First-principles data

missing O atom with 2 F atoms added, near the boundary of monoclinic HfO2(001) on amorphous SiO2 (1.5 Å into the monoclinic HfO2 from interface 1) was studied in r²SCAN (remark: one site in one model; a lower state of another sort isn't counted; not checked against measurements), where its binding energy (positive if bound) relative to 2 separate atoms of interstitial F 3.4 Å into the monoclinic HfO2 (Fermi level at the VBM of monoclinic HfO2) equals 6.00 eV and its binding energy (positive if bound) relative to 2 separate atoms of interstitial F 3.4 Å into the monoclinic HfO2 (Fermi level at mid-gap of monoclinic HfO2) equals 6.00 eV.